First-principles data

perovskite-structured PrAlO<sub>3</sub>, R-3c structure at its equilibrium lattice parameters
functional: r²SCAN+rVV10
remark: not checked against measurements
mean Pr–X distance (X = bonded atom): 2.608 Å
shortest Pr bond length: 2.451 Å
ECoN(Pr): 10.7
Δr<sub>max</sub>(Pr) from the ideal site: 0.00 Å
mean Al–X distance (X = bonded atom): 1.893 Å
shortest Al bond length: 1.893 Å